Simulation summary

amorphous HfO₂ surface at a coverage of 6.7 OH per nm², surface Hf atom (bonded to 6 O, and to N of the adsorbate; 3.0 Å below the adsorbate-free surface's top heavy atom) beside intact adsorbed aniline, adsorption density 0.84 nm⁻² / r2SCAN ΔSCF on r2SCAN+rVV10 geometries (remark: its lab check passed, but had no case like this; one small patch, and a learned potential made the glass; less sure for a transition metal in a compound) / core-level Hf 4f7/2 binding-energy shift (relative to the substrate's own line): 0.31 eV / initial-state part of the Hf 4f7/2 shift (relative to the substrate's own line): 0.22 eV / final-state (screening) part of the Hf 4f7/2 shift (relative to the substrate's own line): 0.09 eV